Calculated properties

Q: What does DFT-r2SCAN give for Rb₄SrCd₃F₁₂ [Im3̄m, No. 229]?
A: The mean Bader charge on rubidium atoms is 0.91 e, the mean Bader charge on strontium atoms is 1.68 e, the mean Bader charge on cadmium atoms is 1.49 e and the mean Bader charge on fluorine atoms is -0.82 e.

Task: estimate the DFT-r2SCAN result for Hf₃Cu₄Sn₂ [P6̄2m, No. 189].
Answer: atomic volume 17.2 Å³ per atom

Task: estimate the r²SCAN+rVV10 result for La₆P₂Se₃S [C2/m, No. 12].
Answer: atomic volume 27.5 Å³ per atom

Task: estimate the r²SCAN+U result for Li4Mn3FeO8 [R-3m].
Answer: calculated energy gap 0.53 eV

Task: estimate the DFT-r2SCAN result for La₂MgNi₃As₄ [P4̄m2, No. 115].
Answer: unscreened free-carrier plasma energy ħω_p 2.69 eV, unscreened plasma energy (minimum over polarisation directions) 2.14 eV, energy of the lowest plasmon mode 16.01 eV, solar-weighted absorptance of an optically thick sample 51 %, light transmittance τ_v of a 10 nm layer 27 % and hyperbolic bandwidth 0.00 eV

Q: What does DFT-r2SCAN give for Tl₃CeF₇ [Cm, No. 8]?
A: The E_hull is 0.0 meV atom⁻¹, the atomization energy per atom is 4.37 eV atom⁻¹, the calculated density is 6.66 g/cc and the formation energy with SOC is -2.834 eV atom⁻¹.

Task: estimate the r²SCAN+U result for MgZn2Cr3O8 [R-3m].
Answer: bulk elastic modulus 189 GPa

Q: What does DFT-r2SCAN give for Sc₂CrAlC [P4/mmm, No. 123]?
A: The volume-normalized absorption cross section of a small nanosphere in water (400–700 nm) is 16 μm²/μm³ and the volume-normalized absorption cross section of a small nanosphere in water (700–1350 nm) is 5.1 μm²/μm³.

Task: estimate the r²SCAN+rVV10 shifted to the HSE06 gap result for Tl₂ZnBr₄ [P2₁/m, No. 11].
Answer: energy at which direct absorption first reaches 1 per micrometre 4.33 eV, calculated absorption edge offset above E_g 0.18 eV, energy at which direct absorption first reaches 10 per micrometre 4.67 eV, linear absorption coefficient (direct transitions, 589 nm) 0.00 per μm and ideal PCE at 0.5 μm absorber thickness (direct transitions only) 0.0 %

Task: estimate the DFT-r2SCAN result for SrCu₂Au₄ [I4/mmm, No. 139].
Answer: electric field gradient (EFG) V_zz at strontium nuclei 0.90 ×10²¹ V/m², electric field gradient asymmetry η at the strontium nucleus 0.00, absolute value of the nuclear quadrupole coupling constant of strontium 6.61 MHz, highest ν_NQR(Sr) 1.10 MHz, electric field gradient (EFG) V_zz at copper nuclei -0.17 ×10²¹ V/m² and electric field gradient asymmetry η at the copper nucleus 0.00

Q: What does r²SCAN shifted to the HSE06 gap give for Ca4Ta2O9 [P-3c1]?
A: The energy at which direct absorption first reaches 1 per micrometre is 6.35 eV, the calculated absorption edge offset above E_g is 0.07 eV, the energy at which direct absorption first reaches 10 per micrometre is 6.54 eV, the linear absorption coefficient (direct transitions, 589 nm) is 0.00 per μm and the ideal PCE at 0.5 μm absorber thickness (direct transitions only) is 0.0 %.

Q: What does DFT-r2SCAN give for Pd8Au2Sn [C2/m]?
A: The ω_p is 4.08 eV, the Fermi velocity v_F (rms) is 3.91 ×10⁵ m/s, the ρλ is 14.4 ×10⁻¹⁶ Ω m², the lowest plasma frequency ω_p is 3.74 eV, the maximum plasma frequency is 4.52 eV and the figure of merit ρλ along the optimal transport axis is 12.6 ×10⁻¹⁶ Ω m².